First-principles data

[HSE06] monoclinic C₆H₈Cl₂N₂Ni (P2/c, no. 13): calculated energy gap = 3.68 eV
[r2SCAN0] monoclinic LaAlSe₂ (Cm, no. 8), at 1.5 GPa (remark: doubtful): calculated energy gap = 1.61 eV
[HSE06] cubic Sc₂GeO₄ (Fd-3m, no. 227), at 8 GPa: calculated energy gap = 2.99 eV
[evGW@r2SCAN] rhombohedral Ba₃Mo₂O₉ (R-3m, no. 166): calculated energy gap = 4.20 eV
[optB88-vdW] monoclinic HfTi₂PdNi₃P₄ (Pm, no. 6): calculated energy gap = 0.00 eV
[LDA] tetragonal Au₃TaSe₄ (P-42m, no. 111): calculated energy gap = 0.23 eV
[HSE06] rhombohedral Pb₃Sn₂S₃Te₂ (R3m, no. 160): calculated energy gap = 0.46 eV
[HSE06] cubic KVN₂ (Fd-3m, no. 227), on the lattice of RbVN2: calculated energy gap = 1.29 eV
[PBEsol] B8 AlP, -2.25% biaxial strain in the (11-20) plane, other dimensions held: calculated energy gap = 0.00 eV; vs measured: unstrained AlP (F-43m): band gap = 2.42 eV (298 K)
[HSE06] tetragonal Mn₄CoPtNi₄ (P4/m, no. 83), +3% biaxial strain in the (001) plane, other dimensions held (remark: not the ground state): calculated energy gap = 0.00 eV
[HISS] orthorhombic Y₂ScZn₆Al₆ (Fmmm, no. 69), -1.2% uniaxial strain along [001]: calculated energy gap = 0.00 eV
[HSE06] α-SrSiO3 (C2/c), -1% biaxial strain in the (010) plane: calculated energy gap = 6.45 eV